Calculations on P4<sub>1</sub>2<sub>1</sub>2 SiO<sub>2</sub> (100)/P6<sub>3</sub>/mmc Ru (10-11) with r2SCAN+rVV10 (remark: this method missed its lab check) yield an out-of-plane static dielectric constant of the film material (bulk value) of 4.10 and a bulk high-frequency dielectric constant of the film material along the film normal of 2.25.

Calculations on Pa-3 PtP2(100) on Pbca PdSe2(001) with r2SCAN+rVV10 yield a work of separation of 0.95 J/m^2, a shortest distance across the interface of 2.40 Å and an interface dipole of 0.40 eV.

Calculations on I4<sub>1</sub>md TaP (103)/C2/m Al<sub>2</sub>O<sub>3</sub> (100) with r2SCAN+rVV10 yield a shortest distance across the interface of 2.95 Å and an interface dipole of 0.28 eV.

With HSE06 hybrid DFT, we obtain for substitutional In on the Si site at the NiSi(100)/Si(111) interface (1.3×10¹⁴ per cm²) (remark: the contact is strongly strained; an idealized interface; the same calculation in r2SCAN failed its lab check) a relative energy E<sub>rel</sub> on an interior Si lattice site (main interface site taken as zero) of 1.45 eV, a dopant energy on the Si lattice site in the third Si atomic layer from the interface, relative to the primary interface site of 0.65 eV, an energy for Si-site substitution in the second atomic layer of Si with respect to the main interfacial site of 0.12 eV, an E(Si site, 2nd NiSi atomic layer) − E(main interface site) of 0.00 eV and an energy difference ΔE (Si site in the bulk-like region of NiSi minus main interfacial site) of 0.80 eV.

Calculations on LaGa<sub>2</sub> on AlGaN<sub>2</sub> (0001) with r2SCAN meta-GGA yield an areal energy density of the interface of 1.17 J/m^2.

Calculations on 1L-SiH/1L-GaSe with HSE06 with r2SCAN's spin-orbit shift yield a computed E<sub>g</sub>(GaSe) of 2.983 eV and a computed E<sub>g</sub>(SiH) of 2.907 eV.

With r2SCAN meta-GGA, we obtain for substitutional C on the Si site at the ScSi(010)/Si(001) interface (1.69×10¹⁴ per cm²) (remark: another sort of site lies lower; a lone dopant may differ; an idealized interface; this method failed its lab check) an energy change on moving the impurity from bulk silicon to the interface of -0.57 eV, a bulk-to-interface segregation energy ΔE<sub>seg</sub> (ScSi bulk reference) of -1.30 eV and an E(impurity in ScSi) − E(impurity in Si) of 0.73 eV.

With r2SCAN meta-GGA, we obtain for WGe<sub>2</sub> on InP (001) an areal energy density of the interface of 1.20 J/m^2.